Simulation summary

tetragonal (P42/nmc) HfO2 with Al on 6.25% of the cation sites and W on 3.12% of the cation sites, stress-free, one quasi-random Hf29Al2WO64 cell by HSE06 (remark: not checked against measurements; the tetragonal cell is distorted, and is tetragonal only on average) -> mean optical permittivity 4.34